First-principles data

* BaGeAs2O8 [C2/m], +1% biaxial strain in the (001) plane: SevenNet-l3i5+D3(BJ) (machine-learned potential) E_strain 1.434 meV/atom, mean biaxial stress (tension positive) 1.586 GPa
* ordered Sc0.25Ga0.25Al0.5N [P-42m, no. 111], -3% uniaxial strain along [001]: r²SCAN E_strain 4.397 meV/atom, σ_uniaxial (tensile > 0) -3.650 GPa
* ordered Hg0.5Zn0.5SnSb2 [I-4, no. 82], +1.5% shear strain between [110] and [001]: PBEsol E_strain 0.526 meV/atom, stress in shear 0.355 GPa
* Zn3BeTe4 [P-4m2, no. 115], +2.4% biaxial strain in the (100) plane: PBEsol E_strain 9.704 meV/atom, mean biaxial stress (tension positive) 2.400 GPa
* GaCd2LiS4 [I-42m, no. 121], +1.5% biaxial strain in the (001) plane: LDA E_strain 1.311 meV/atom, mean biaxial stress (tension positive) 0.689 GPa
* Cu2GeS3 [Imm2], -0.75% uniaxial strain along [010]: HSE06 E_strain 0.328 meV/atom, σ_uniaxial (tensile > 0) -0.764 GPa
* ZnO [I4cm, no. 108], -4.5% biaxial strain in the (110) plane, other dimensions held: r²SCAN E_strain 57.32 meV/atom, mean biaxial stress (tension positive) -16.59 GPa
* OsRbCsO2F4 [Cm, no. 8], +1.5% biaxial strain in the (001) plane: SevenNet-l3i5 (machine-learned potential) E_strain 0.932 meV/atom, mean biaxial stress (tension positive) 0.519 GPa
* AuK3CsCl3 [Pm-3m, no. 221], +1.5% biaxial strain in the (111) plane: r²SCAN E_strain 0.950 meV/atom, mean biaxial stress (tension positive) 0.275 GPa
* AlIn2P2As [P3m1, no. 156], +1% biaxial strain in the (0001) plane, other dimensions held: PBEsol E_strain 2.475 meV/atom, mean biaxial stress (tension positive) 1.593 GPa
* ZnSrO2 [R-3m, no. 166], +1% biaxial strain in the (10-10) plane: SevenNet-0 (machine-learned potential) E_strain 1.388 meV/atom, mean biaxial stress (tension positive) 1.118 GPa
* SrRu2O6 [P-31m], +1.6% biaxial strain in the (10-10) plane, other dimensions held: PBEsol E_strain 4.446 meV/atom, mean biaxial stress (tension positive) 3.189 GPa
* cubic double perovskite NbAlSr2O6, +1.6% uniaxial strain along [110], other dimensions held: r²SCAN+D3(BJ)-ATM E_strain 3.204 meV/atom, σ_uniaxial (tensile > 0) 5.377 GPa
* cubic GaN, +3% uniaxial strain along [111]: Tersoff (force field) E_strain 10.04 meV/atom, σ_uniaxial (tensile > 0) 9.471 GPa
* AgPbBr3 [Pm], +1.2% biaxial strain in the (001) plane: PBEsol E_strain 0.927 meV/atom, mean biaxial stress (tension positive) 0.346 GPa
* Cu2SrO2 [I4_1/amd, no. 141], -2% uniaxial strain along [001]: r²SCAN E_strain 2.610 meV/atom, σ_uniaxial (tensile > 0) -2.867 GPa
* Pd5Ru [P-62m, no. 189], -1.5% uniaxial strain along [11-20]: r²SCAN E_strain 1.996 meV/atom, σ_uniaxial (tensile > 0) -2.893 GPa
* Na2GeBr2Cl2 [Cmmm, no. 65], +2% uniaxial strain along [010]: PBEsol E_strain 0.977 meV/atom, σ_uniaxial (tensile > 0) 0.575 GPa
* Sn5SSe3Te [R3m], +1.5% uniaxial strain along [0001], other dimensions held: LDA (remark: doubtful: a control may not isolate what it is meant to, or may not be quite as described) E_strain 1.070 meV/atom, σ_uniaxial (tensile > 0) 0.742 GPa
* PdLa2Mg2 [I4/mmm, no. 139], +3% biaxial strain in the (001) plane: LDA E_strain 6.723 meV/atom, mean biaxial stress (tension positive) 1.297 GPa
* ThSi2-type YSi2 [I4_1/amd, no. 141], -3% uniaxial strain along [100]: HSE06 (remark: doubtful) E_strain 6.940 meV/atom
* CoCr2 [Fd-3m, no. 227], -1.5% biaxial strain in the (111) plane: r²SCAN+rVV10 E_strain 7.166 meV/atom, mean biaxial stress (tension positive) -6.906 GPa
* ordered Sn0.6Ge0.2Si0.2 [R3m, no. 160], +3.6% shear strain between [1-100] and [0001]: r²SCAN E_strain 3.518 meV/atom, stress in shear 1.052 GPa
* Rb2CsAt3 [P-3m1, no. 164], +1% biaxial strain in the (0001) plane, other dimensions held: MS0 E_strain 0.653 meV/atom, mean biaxial stress (tension positive) 0.192 GPa